An In atom (neighbours O at 2.11, 2.17, 2.20, 2.25 and 2.30 Å; H at 1.92 Å; nearest metal Ga at 3.11 Å; 1.92 Å from the defect) at an O vacancy holding one H (charge +1; as H on metal; the missing O was bonded to 3 In and 1 Ga; nearest metals In at 2.2 Å, Ga at 2.3 Å, In at 2.3 Å, In at 2.7 Å and Ga at 3.6 Å) in glassy InGaZnO$_4$ was studied in r²SCAN (remark: such values missed their lab check, which had only other elements; a learned potential made the glass), where its ¹¹⁵In NMR quadrupolar coupling parameter C_Q equals 150 MHz and its quadrupole asymmetry parameter η equals 0.52.